Calculated properties

crystal; space group; method; remark; formation energy per atom [eV atom⁻¹]
LaAlB2O6; R-3; PBEsol; -; -2.96
La2Rh2Au; Cmmm; r2SCAN; -; -0.80
Cd3S2Se; Fdd2; SevenNet-0 (machine-learned potential); -; -0.63
BaIrSbO6; P312; BLYP; doubtful: it includes the strain energy of another functional's geometry; -1.54